tetragonal Ru2Al3 (I4/mmm), vacancy-assisted Sn migration, substitutional on the Al site, paired with an Al vacancy, chemical potentials limited by the elemental phases or spontaneous vacancy formation, competing compounds neglected / optB86b-vdW on r2SCAN geometries (remark: the same calculation in r2SCAN missed its lab check; an upper bound; diffusion in real samples may be far faster) / Ru-rich activation energy for diffusion via equilibrium vacancies: 2.93 eV / Al-rich activation energy for diffusion via equilibrium vacancies: 4.05 eV
α-aluminium oxide (R-3c), Cl(O)-Y(Al) associate, charge +2, spin 1/2, about C1 symmetry, nucleus: Cl with 3 Al at 2.15 to 2.25 Å and 1 Y at 2.55 Å, part of the defect, 6.12 Å from the atom with the most spin / r2SCAN on HSE06 geometries (remark: the sign means little, as η is near 1) / ³⁵Cl nuclear quadrupole coupling constant e²qQ/h: 13.5 MHz
C at an interstitial site near the interface between (0001)-oriented 4H-SiC and its Al2O3 overlayer, 1.1 Å deep in a-Al2O3 on Si-face 4H-SiC (0001), interface 1, bonded to 1 Al and 2 O in charge state +2, to 3 Al and 1 O in charge state -2 / TASK (remark: one site in one model; includes a wider rearrangement of the stack; the defect moves or rebonds away from this site; not converged with the cell's size; its depth differs with its charge; the same calculation in HSE06 missed its lab check) / Et − Ev (0/-2), 4H-SiC: 2.23 eV
single Pd adatom on uncoated TiC(100) / RPBE (remark: the same calculation in r2SCAN+rVV10 missed its lab check on metal adatoms) / Ead, free-atom reference (negative for exothermic adsorption): -2.542 eV
cubic titanium mononitride (Fm-3m), vacancy-assisted Cd migration, on the N sublattice, in a pair with one N vacancy / PBEsol on r2SCAN geometries (remark: not checked against measurements) / impurity–vacancy binding energy (positive if attractive): 0.04 eV
hydroxylated hexagonal La2O3(0001), with 10.0 OH per nm², band of the O-H stretch of hydrogen-bonded OH bonded to three La (one mode per cell) at the reacting site after the step O-H* + O-HfCl3* → (O)2HfCl2* + HCl (earlier: HfCl4 binds at O-H and loses Cl as HCl), 1.2 nm² cell / rev-vdW-DF2 (remark: not checked against measurements; one of several forms of this termination; the product may have lower forms) / absolute IR intensity A per cell (E-field perpendicular to the surface): 60 km/mol
reactant complex of the gas-phase ligand exchange TaI5 + Al(N(CH3)2)3 → Ta(N(CH3)2)I4 + Al(N(CH3)2)2I, spin singlet / PBE0-D3(BJ)//ωB97X-D3(BJ) (remark: not checked against measurements) / enthalpy relative to the separated reactants at 298 K: -37.1 kJ/mol
β-carborundum, Cr(i), RTA at 300 K, q = +1, S = 5/2, n_def = 1×10²⁰ cm⁻³, without phonon–carrier scattering / HSE06 (partly with r2SCAN force constants) + T-matrix and Boltzmann transport (remark: the same calculation in r2SCAN missed its lab check on dopants that give free carriers; the defect's scattering is probably a little low; leaves out scattering by the defect's spin or reorientation; may not be converged in the phonon mesh) / vibrational frequency below which modes carry 50% of the phonon heat flux: 2.1 THz / MFP below which phonons contribute 50% of the lattice thermal conductivity: 2400 nm